compound  case  functional  remark  maximum recoil energy of any Si target atom [eV]  maximum recoil energy of any O target atom [eV]  maximum recoil energy of any H target atom [eV]  maximum recoil energy of any F target atom [eV]
α-cristobalite SiO2(101) with 4.9 single silanols per nm², after adding 2.5 HF per nm²  one impact of a neutral 25 eV Ar atom, perpendicular incidence, target point 0.1 Å from the highest Si, line 0.65 Å from F lying 0.4 Å above the top and 0.10 Å from Si lying 1.1 Å below the top, substrate at 0 K  r2SCAN molecular dynamics  the total energy wasn't well conserved; one trajectory, not a mean  2.09  3.09  0.31  11.70